DFT results

With r2SCAN+rVV10, we obtain for Pm-3m ZrIr$_3$ (110) on a Pnma Sb$_2$S$_3$ (100) substrate a shortest distance across of 2.28 Å and an interface dipole of -0.01 eV.

Calculations on TiN(001) on Ti-ended Ti5Si3(0001) (Mn5Si3 structure) with r2SCAN+rVV10 yield a work of separation of 1.92 J/m², a work of adhesion (at most twice the metal's surface energy) of 1.92 J/m², a contact angle of 86 degrees and a spacing of 2.00 Å.